- rutile TiO2 (P42/mnm), Os on Ti's site, charge +2, spin 1, about C2h symmetry, nucleus: Ti with 6 O at 1.92 to 2.01 Å, 3.6 Å from the atom with the most spin, mean of 2 alike: PBEsol on HSE06 geometries (remark: not checked against measurements) ⁴⁷Ti quadrupolar coupling constant -17.4 MHz